DFT results

compound	method	log₁₀ of the free-hole density n_h in cm⁻³	supersaturation expressed as a chemical potential difference [eV]
WS2 doped to 10^20.3 cm⁻³ with niobium and grown at 1100 °C with the anion chemical potential a fraction 1 of the way from the anion-poor to the anion-rich limit	r2SCAN	20.30	-0.270